Formula, Symmetry, Theory, Nearest neighbours (Ru–Ga) [Å], Nearest neighbours (Hf–Ru) [Å]
HfRu3Ga2, "P-3m1, No. 164", r²SCAN, 2.60, 2.63